DFT results

Task: estimate the TPSSh result for Sc2Te3 [R-3c].
Answer: theoretical E_gap 0.99 eV

Q: What does DFT (LDA) give for MoRhCu4 [F-43m]?
A: The formation enthalpy is 0.11 eV atom⁻¹.